- hydroxylated monoclinic ZrO₂(1̄11) surface (4.5 bridging OH/nm²), surface Zr atom (bonded to 6 O; 1.3 Å below the adsorbate-free surface's top heavy atom) beside the adsorbed product of the step O-H* + GaMe3 → O-GaMe2* + CH4, at a coverage of 0.75/nm²: r2SCAN ΔSCF on r2SCAN+rVV10 geometries (remark: its lab check passed, but had no case like this; the product may have lower forms; less sure for a transition metal in a compound) ΔBE(Zr 3d5/2) vs. the substrate peak 0.38 eV, initial-state contribution to the Zr 3d5/2 core-level shift relative to the substrate peak 0.31 eV, final-state (screening) contribution to the Zr 3d5/2 binding energy shift from the substrate line 0.07 eV
- fluorinated monoclinic HfO2(-111), with 18.3 F per nm², Zr atom (bonded to 4 Cl, and to 3 F of the surface) of intact adsorbed ZrCl4, coverage 0.76 per nm²: HSE06 ΔSCF on r2SCAN+rVV10 geometries (remark: not checked against measurements; the surface is metastable, as it has a lower form; partly dissociated, with a bond stretched by over 18%; less sure for a transition metal in a compound) Zr 3d5/2 CLS relative to Zr coordinated to 4 Cl in an isolated ZrCl₄ molecule -0.43 eV